Calculated properties

## interstitial H near the interface of amorphous Al2O3 on β-Ga2O3(-201), 4.2 Å into the amorphous Al2O3 from interface 2, bonded to 1 O at charge +1, bonded to 2 Al at charge -1
HISS results
remark: one site in one model; a metastable level in HSE06; its depth differs with its charge; the same calculation in HSE06 missed its lab check
defect transition energy (0/-1) measured upward from the top of the β-Ga₂O₃ valence band: 4.15 eV

## vacant oxygen site near the boundary between amorphous SiO₂ and the (010) face of β-phase Ga₂O₃, 3.7 Å into β-Ga₂O₃ from interface 1, site bonded to 3 Ga
r2SCAN results
remark: one site in one model; a metastable level in HSE06; the same calculation in HSE06 missed its lab check
defect transition energy (+2/+1) measured upward from the top of the β-Ga₂O₃ valence band: 2.32 eV
defect transition energy (+1/0) measured upward from the top of the β-Ga₂O₃ valence band: 1.94 eV